Simulation summary

compound; space group; method; formation energy [eV per atom]
RbCaAs; P4/nmm; r²SCAN; -1.0